First-principles data

4H-silicon carbide, Mo_Si, polytype 4H, Si k-site, defect charge +1, spin S = 1/2, no carrier-phonon scattering, orientational average
functional: PBEsol (partly with r2SCAN force constants) + T-matrix and Boltzmann transport
remark: the same calculation in r2SCAN missed its lab check on dopants that give free carriers; the defect's scattering is probably a little low; leaves out scattering by the defect's spin or reorientation; rough, as it's largely extrapolated to long waves; rough, as its electronic state depends on the k-points; the force constants are rough; sensitive to a small gap between the defect's levels
κL at 300 K with 1 × 10²¹ defects/cm³: 53.6 W/mK

amorphous Ga-Zn oxide (Ga:Zn = 1:2), O atom (bonded to 2 Ga and 1 Zn; 3.41 Å from the defect) at interstitial H (charge +1; as a hydroxyl; nearest metals Zn at 2.4 Å, Ga at 2.4 Å, Zn at 2.5 Å, Zn at 2.7 Å and Ga at 2.9 Å)
functional: DFT (r2SCAN)
remark: not checked against measurements; a learned potential made the glass; without the cell's charged background, about 0.2 eV higher per unit of positive charge; with the core hole its sign may differ
ΔEB(O 1s, initial state) with respect to the pristine-film O average: 0.49 eV
initial-state chemical shift of the O 1s XPS binding energy from the same atom's defect-free value: 0.07 eV